initially adsorbate-free p(2×2) buckled-dimer Si0.5Ge0.5(100), bearing 9.8 adsorbed O atoms per nm², removal of one surface atom as Si(g), lateral cell area of 1.23 nm²; r2SCAN+rVV10 (remark: not checked against measurements; a rebuilt layer, which a real surface needn't reach; an upper bound; one random arrangement of the alloy); removal energy (at the easiest site found, with any ligands taken from the surface): 5.72 eV
reaction HI* → H* + I* on Ru(0001) precovered with 1.9 (MeCp) per nm², simulation cell of 1.59 nm² in the surface plane; harmonic transition-state theory on rev-vdW-DF2 (remark: this method missed its lab check on clean surfaces' barriers); log10 of the forward rate constant in s⁻¹ (200 °C): 10.7; log10 of the forward rate constant in s⁻¹ (300 °C): 11.1; log10 of the forward rate constant in s⁻¹ (400 °C): 11.3; log10 of the backward rate constant in s⁻¹ (300 °C, per site at unit coverages): -9.3
amorphous form of Ga2O3, Ga atom (bonded to 5 O; 3.15 Å from the defect) at an O vacancy holding one H (charge -1; as H on metal; the missing O was bonded to 3 Ga; nearest metals Ga at 1.9 Å, Ga at 2.0 Å, Ga at 2.2 Å, Ga at 3.0 Å and Ga at 3.2 Å); LAK on r2SCAN geometries (remark: such values missed their lab check; a learned potential made the glass; metals trap two of the electrons); quadrupole coupling C_Q of ⁷¹Ga: 15.6 MHz
amorphous In-Ga-O with In:Ga = 3:1, O atom (bonded to 2 In and 1 Ga; 2.67 Å from the defect) at an O vacancy with one H 3.6 Å away (charge -1; as H on metal; the missing O was bonded to 3 In and 1 Ga; the metals nearest to the vacant site are Ga at 1.3 Å, In at 1.7 Å, In at 2.6 Å, In at 2.6 Å and In at 3.7 Å); r2SCAN meta-GGA (remark: such values missed their lab check; a learned potential made the glass; metals trap two of the electrons, and in HSE06 such forms are almost never as stable as charge +1); quadrupole coupling C_Q of ¹⁷O: 5.55 MHz; field-gradient asymmetry η: 0.32
a-In–Ga–Zn–O with cation ratio In:Ga:Zn = 2:3:1, O atom (bonded to 1 In and 2 Ga; 3.09 Å from the defect) at an O vacancy (charge +2; the missing O was bonded to 1 In, 1 Ga and 1 Zn; nearest metals Zn at 1.7 Å, Ga at 1.9 Å, In at 2.3 Å, Ga at 3.5 Å and Ga at 3.8 Å); r2SCAN meta-GGA (remark: such values missed their lab check; a learned potential made the glass); quadrupole coupling C_Q of ¹⁷O: 5.83 MHz; field-gradient asymmetry η: 0.27
AlP (aluminum monophosphide) [F-43m], Cd_Al substitutional defect at a 30° Shockley partial with Al core, Burgers vector 1/6⟨112⟩, line along ⟨110⟩, glide plane (111), core structure: glide set, with its core atoms paired along the line, one defect per 15.5 Å of line; HSE06 on r2SCAN geometries (remark: not checked against measurements; includes the potential of a charged line, which depends on the cell); transition level above the bulk valence band (+1/-1, at the core): 1.80 eV
SiC [P63mc], Sc on Si's site at the C core of the basal 90° Shockley partial, 4H polytype, Burgers vector 1/3⟨1-100⟩, line along ⟨11-20⟩, glide plane (0001), core structure: glide set, with the double-period reconstruction, one defect per 12.3 Å of line; HSE06 on r2SCAN geometries (remark: not checked against measurements); most stable charge state (at the core, Fermi level at mid-gap): -1 e; most stable charge state (in the bulk, Fermi level at mid-gap): -1 e; transition level above the bulk valence band (0/-1, at the core): 1.17 eV; transition level above the bulk valence band (0/-1, in the bulk): 0.38 eV
O-deficient site (V_O) with added H close to the a-HfO2/a-Al2O3 interface, distance from interface 1 into the amorphous Al2O3: 0.1 Å; HSE06 hybrid DFT (remark: one site in one model; a metastable level; this method missed its lab check); transition level above valence band of amorphous HfO2 (0/-1): 4.55 eV
Ge-Ge bond-breaking attack of HF2⁻(aq) on the Ge(GeH3)(OH)2-GeH3 cluster model of germanium, 1 extra explicit H2O, etchant concentration 1 mol/L, stepwise via adduct; PBE0-D3(BJ)/SMD//B3LYP-D4 (remark: this method missed its lab check; the change with temperature is unreliable; with so few waters the barrier may be far off; ωB97M-V's barriers for Ge and SiGe are far above those from measured etch rates); log10 of the Eyring rate per bond in s⁻¹ (80 °C, 1 mol/L of etchant): -5.2
wurtzite gallium mononitride [P63mc], complex of Ga-site Mn and Ga-site Ca (Mn_Ga–Ca_Ga), charge 0, spin 3/2, about Cs symmetry, nucleus: Ga with 4 N at 1.93 to 1.95 Å, 3.23 Å from the atom with the most spin, mean of 2 alike; HSE06 hybrid DFT (remark: the isotropic part lacks core polarization); isotropic ⁶⁹Ga hyperfine coupling a: 19.8 MHz; axial ⁶⁹Ga hyperfine coupling b (A∥ = a + 2b): 1.70 MHz
NiSi2 (nickel disilicide) [Fm-3m], Ni-site Re (Re_Ni); optB86b-vdW on r2SCAN geometries (remark: not checked against measurements); solution energy (against bulk Re and bulk Ni): 0.74 eV
gaseous SiMe2(OtBu), name: (tert-butoxo)dimethylsilicon; G0W0@ωB97X-D3(BJ)//ωB97X-D3(BJ) (remark: not checked against measurements); binding energy of occupied level 19 (counted from the highest, with levels of like energy grouped): 22.7 eV; binding energy of occupied level 20 (counted from the highest, with levels of like energy grouped): 25.1 eV; binding energy of occupied level 21 (counted from the highest, with levels of like energy grouped): 30.6 eV
decomposition of Al(C2H5)3* to Al(C2H5)2* + C2H5* on PF3-covered Al/Rh-terminated RhAl(110) at 3.0 PF3/nm², simulation cell of 1.01 nm² in the surface plane; harmonic transition-state theory on RPBE//rev-vdW-DF2 (remark: a bond is so stretched that an adsorbate may be little more than its pieces; the layer rearranges into a higher form than its reference, and a lower one may exist; an adsorbed state may be short-lived; it may split as it lands; may be too fast, as any rise to the separated fragments isn't counted; the reactant is unbound in this method, so this means little); log10 of the forward rate constant in s⁻¹ (200 °C): 9.7; log10 of the forward rate constant in s⁻¹ (300 °C): 10.2; log10 of the forward rate constant in s⁻¹ (400 °C): 10.5
the reaction Ni(CH2CHCH2)2* + H* → Ni(CH2CHCH2)* + CH3CHCH2* on Al-terminated Ni2Al3(10-11); RPBE//rev-vdW-DF2 (remark: a lower path, on which other bonds change too, may exist; an earlier saddle may be higher); activation barrier from the separately adsorbed reactants: 1.34 eV
a-In–Ga–Zn–O with cation ratio In:Ga:Zn = 5:1:6, Zn atom (bonded to 4 O; 3.31 Å from the defect) at an O vacancy holding two H (charge +2; as one H on metal and a hydroxyl; the missing O was bonded to 4 Zn; nearest metals Zn at 1.9 Å, Zn at 1.9 Å, Zn at 2.0 Å, Zn at 2.0 Å and Ga at 3.6 Å); r2SCAN meta-GGA (remark: not checked against measurements; a learned potential made the glass; without the cell's charged background, about 0.2 eV higher per unit of positive charge; with the core hole its sign may differ); initial-state Zn 1s binding-energy shift (relative to its element's mean in the defect-free film): 0.22 eV; initial-state Zn 1s binding-energy shift (relative to the same atom without the defect): 0.03 eV
diffusion of the pair of substitutional S and a vacancy on Si sites along the coherent interface of C54 TiSi2(001) with O-terminated α-quartz SiO2(0001), surface cells 1:1, twist θ = 0.1°, ε(SiO2) = -2.9% and -3.4%, a < b < c; r2SCAN meta-GGA (remark: this method missed its lab check; an idealized interface; may depend on the cell's width); migration barrier (along [110]): 2.26 eV; migration barrier (in the plane, perpendicular to [110]): 2.26 eV; migration barrier in the easiest direction minus the bulk's: 1.37 eV; migration barrier in the easiest direction minus the bulk's, plus the segregation energy: -1.45 eV
pre-reaction complex of the gas-phase ligand exchange TaH2(CH3O)3 + AlH3 → TaH3(CH3O)2 + AlH2(CH3O), spin-zero state; ωB97X-D3(BJ); entropy at 298 K and 1 bar relative to the separated reactants: -157.2 J/(mol K); Ta-Al distance (additional bond between the two reactants): 2.79 Å; Ta-Al Mayer bond order (additional bond between the two reactants): 0.47; H-Al distance (additional bond between the two reactants): 1.70 Å; H-Al Mayer bond order (additional bond between the two reactants): 0.49; total Hirshfeld charge on the first reactant's atoms: 0.13 e
ZB gallium monoarsenide, Ga-site W (W_Ga), charge 0, spin 1/2, about D2d symmetry, nucleus: As with 4 Ga at 2.45 to 2.46 Å, 6.17 Å from the atom with the most spin, mean of 4 alike; PBEsol on HSE06 geometries (remark: the ground state is unsure; the isotropic part lacks core polarization; in a test radical the isotropic part was over 25% off the all-electron value); isotropic ⁷⁵As hyperfine coupling a: 11.3 MHz; axial ⁷⁵As hyperfine coupling b (A∥ = a + 2b): 1.73 MHz
O vacancy with added NH near the interface of Al2SiO5 on GaN(0001), 0.8 Å from the Ga-face GaN (0001) interface (interface 1) into the amorphous Al2SiO5; r2SCAN meta-GGA (remark: one site in one model; not checked against measurements); binding energy (positive if bound) relative to a free NH radical (charge +1 before and after): 3.92 eV; binding energy (positive if bound) relative to a free NH radical (charge 0 before and after): 5.87 eV; binding energy (positive if bound) relative to a free NH radical (Fermi level at the CBM of GaN): 5.87 eV
AlN [P63mc], Cr on Al's site at the threading screw (c-type) dislocation, Burgers vector [0001], line along [0001], lowest core structure found, one defect per 10.0 Å of line; r2SCAN meta-GGA (remark: this method missed its lab check in Si); binding energy to the dislocation (positive if they attract, Fermi level 1.18 eV above the valence band): 1.44 eV; binding energy to the dislocation (positive if they attract, Fermi level 3.33 eV above the valence band): 3.12 eV
defect complex of C_O and H near the interface of amorphous Al2O3 on amorphous InGa3Zn2O8, distance from interface 1 into the amorphous InGa3Zn2O8: 1.0 Å; HSE06 hybrid DFT (remark: one site in one model; includes a wider rearrangement of the stack; the passivant doesn't stay bonded at the defect; not checked against measurements); binding energy (positive if bound) relative to a free H atom (charge +1 before and after): 2.80 eV
reaction Hf(CH3)2Cp2* → Hf(CH2)(CH3)Cp2* + H* on Si-terminated HfSi(210) (axes b < c < a); RPBE//rev-vdW-DF2; activation barrier from the adsorbed reactant: 1.21 eV; energy of the transition state relative to the gas-phase reactant: 1.25 eV
GaSb (gallium(III) antimonide) [F-43m], primary knock-on gallium atom, 11.9 eV PKA bonded to 4 Sb, 144-atom supercell, 0 K, recoil along [1 1 0.17], 28° from the direction to a bonded neighbor, impact parameter 0.5 Å relative to the Ga atom 4.3 Å ahead, single trajectory; r2SCAN meta-GGA (remark: not checked against measurements); energy stored in the relaxed damage: 4.66 eV
vapor-phase exchange reaction [Hf(N(CH3)2)4] + SiH(CH3)3 → [HfH(N(CH3)2)3] + Si(CH3)3(N(CH3)2); transition-state theory with Eckart tunneling on PW6B95-D3(BJ)//ωB97X-D3(BJ) (remark: not checked against measurements); log10 of the rate constant in cm³ molecule⁻¹ s⁻¹ (100 °C, high-pressure limit): -22.5; log10 of the rate constant in cm³ molecule⁻¹ s⁻¹ (200 °C, high-pressure limit): -21.3; log10 of the rate constant in cm³ molecule⁻¹ s⁻¹ (300 °C, high-pressure limit): -20.5; log10 of the rate constant in cm³ molecule⁻¹ s⁻¹ (400 °C, high-pressure limit): -19.9